Relaxed structures from a DFT study of Ru at the coincidence interface of Cu(111) with W(110)

They can include metastable forms and reference structures, such as a clean host or a free molecule. Learned potentials proposed many of the starting structures, and made any amorphous part.

A slab (Cu119RuW64), relaxed in r2SCAN with the first 36 atoms held:
184
Lattice="0 8.7579 0 -12.641 0 0 0 0 32.29" pbc="T T F"
W -1.585 0.018 13.183
W -6.325 2.131 13.22
W -9.49 2.154 13.227
W -3.163 2.186 13.208
W -0.008 2.207 13.183
W -7.908 4.32 13.22
W -4.744 4.343 13.227
W -11.07 4.376 13.208
W -1.585 4.397 13.183
W -9.49 6.533 13.227
W -6.325 6.51 13.22
W -3.163 6.565 13.208
W -0.008 6.586 13.183
W -7.908 8.699 13.22
W -4.744 8.722 13.227
W -11.07 8.755 13.208
Cu -0.149 0.766 15.385
Cu -2.719 0.875 15.448
Cu -1.443 2.955 15.385
Cu -11.514 3.065 15.448
Cu -0.149 5.145 15.385
Cu -2.719 5.254 15.448
Cu -1.443 7.334 15.385
Cu -11.514 7.444 15.448
Cu -10.264 1.044 15.509
Cu -5.218 1.21 15.499
Cu -7.754 1.314 15.452
Cu -3.969 3.233 15.509
Cu -9.015 3.4 15.499
Cu -6.479 3.503 15.452
Cu -10.264 5.423 15.509
Cu -5.218 5.589 15.499
Cu -7.754 5.693 15.452
Cu -3.969 7.612 15.509
Cu -9.015 7.779 15.499
Cu -6.479 7.882 15.452
Ru -6.328 2.165 4.676
W -6.329 0.001 6.427
W -6.325 4.331 6.424
W -11.068 2.171 6.519
W -7.947 2.166 6.456
W -4.707 2.168 6.453
W -1.583 2.173 6.515
W -9.496 4.364 6.505
W -3.157 4.368 6.501
W -0.005 4.371 6.5
W -7.886 6.544 6.497
W -4.768 6.548 6.495
W -11.066 6.551 6.5
W -1.585 6.552 6.496
W -9.496 8.729 6.505
W -3.156 8.733 6.501
W -0.004 8.734 6.499
W -9.503 2.169 8.726
W -6.327 2.165 8.679
W -3.15 2.172 8.72
W -0.005 2.175 8.692
W -7.908 4.349 8.688
W -11.066 4.367 8.695
W -4.745 4.351 8.685
W -1.587 4.369 8.691
W -9.478 6.547 8.696
W -6.327 6.544 8.691
W -3.175 6.551 8.69
W -0.005 6.554 8.693
W -11.065 8.736 8.697
W -7.908 8.739 8.688
W -4.745 8.742 8.686
W -1.586 8.739 8.69
W -11.062 2.176 10.963
W -7.907 2.155 10.975
W -4.747 2.164 10.973
W -1.59 2.185 10.954
W -6.327 4.342 10.963
W -9.482 4.358 10.975
W -3.172 4.371 10.965
W -0.004 4.374 10.956
W -7.902 6.534 10.967
W -4.752 6.543 10.964
W -11.061 6.556 10.96
W -1.591 6.564 10.95
W -9.482 8.728 10.975
W -6.326 8.725 10.963
W -3.172 8.74 10.966
W -0.005 8.754 10.956
Cu -1.431 0.248 17.492
Cu -11.527 0.281 17.523
Cu -0.16 2.437 17.494
Cu -2.706 2.469 17.524
Cu -1.432 4.625 17.492
Cu -11.527 4.659 17.523
Cu -2.706 6.848 17.523
Cu -0.16 6.816 17.492
Cu -3.982 0.34 17.56
Cu -8.986 0.396 17.577
Cu -6.494 0.425 17.57
Cu -10.248 2.53 17.558
Cu -7.736 2.613 17.57
Cu -5.246 2.583 17.579
Cu -3.983 4.718 17.56
Cu -8.985 4.774 17.577
Cu -6.494 4.803 17.569
Cu -10.249 6.909 17.558
Cu -7.737 6.994 17.569
Cu -5.246 6.964 17.578
Cu -11.534 1.778 19.583
Cu -8.999 1.817 19.64
Cu -3.966 1.798 19.616
Cu -1.429 1.762 19.566
Cu -10.265 3.988 19.613
Cu -7.741 4.015 19.647
Cu -5.231 4.007 19.638
Cu -2.696 3.965 19.584
Cu -0.162 3.951 19.567
Cu -1.427 6.14 19.565
Cu -11.536 6.156 19.583
Cu -9.001 6.197 19.636
Cu -6.488 6.207 19.643
Cu -3.965 6.178 19.612
Cu -2.695 8.345 19.581
Cu -0.163 8.331 19.564
Cu -10.267 8.368 19.611
Cu -7.742 8.397 19.645
Cu -5.229 8.387 19.637
Cu -6.488 1.826 19.651
Cu -0.163 1.047 21.635
Cu -1.429 3.235 21.638
Cu -2.692 5.431 21.648
Cu -0.163 5.424 21.638
Cu -1.426 7.613 21.636
Cu -10.274 1.064 21.676
Cu -7.745 1.08 21.718
Cu -5.224 1.075 21.705
Cu -2.692 1.052 21.651
Cu -11.538 3.243 21.653
Cu -9.006 3.262 21.698
Cu -6.484 3.263 21.715
Cu -3.96 3.252 21.675
Cu -10.274 5.443 21.672
Cu -7.745 5.458 21.705
Cu -5.223 5.455 21.692
Cu -11.541 7.622 21.651
Cu -9.013 7.646 21.693
Cu -3.954 7.636 21.67
Cu -6.485 7.653 21.706
Cu -11.54 0.318 23.708
Cu -3.961 0.33 23.731
Cu -1.425 0.312 23.695
Cu -10.274 2.519 23.725
Cu -2.69 2.511 23.705
Cu -0.162 2.502 23.699
Cu -11.542 4.699 23.711
Cu -9.012 4.709 23.741
Cu -3.953 4.702 23.723
Cu -1.424 4.693 23.698
Cu -10.277 6.894 23.727
Cu -7.744 6.905 23.747
Cu -5.22 6.901 23.736
Cu -2.689 6.885 23.707
Cu -0.163 6.883 23.698
Cu -9.003 0.337 23.75
Cu -6.482 0.356 23.797
Cu -7.727 2.511 23.797
Cu -5.235 2.508 23.784
Cu -6.482 4.702 23.757
Cu -3.915 1.78 25.742
Cu -1.414 1.776 25.748
Cu -0.162 3.967 25.746
Cu -1.42 6.155 25.744
Cu -0.162 8.344 25.744
Cu -11.55 1.78 25.758
Cu -9.046 1.787 25.76
Cu -10.281 3.974 25.772
Cu -7.76 4.003 25.766
Cu -5.2 3.998 25.756
Cu -2.682 3.967 25.755
Cu -11.544 6.158 25.755
Cu -9.024 6.166 25.789
Cu -6.478 6.17 25.79
Cu -3.936 6.16 25.772
Cu -7.761 8.336 25.766
Cu -5.195 8.332 25.755
Cu -2.678 8.345 25.754
Cu -10.284 8.351 25.772
